Calculated properties

LaScO3 [P3m1]; RPBE; conduction-band effective mass: 1.06 m₀
InGaO3 [R32]; DFT-PBEsol; conduction-band effective mass: 0.18 m₀